First-principles data

r²SCAN predicts that V_O with added F near the a-SiO2/a-InGaZnO4 interface (within non-crystalline InGaZnO4, 2.2 Å from interface no. 2) (remark: one site in one model; shallow levels aren't counted) has a most stable charge state over the full EF range of the a-InGaZnO4 bandgap of 1 e.